Crystal  Space group  Method  per-atom electron population of the occupied Ni(3d) states  VBM-referenced center of mass of the occupied Ni 3d partial DOS [eV]  per-atom electron population of the occupied O(2p) states  VBM-referenced center of mass of the occupied O 2p partial DOS [eV]
orthorhombic Mg3NiO4  Cmmm  r²SCAN+U  8.2  -2.61  5.5  -2.60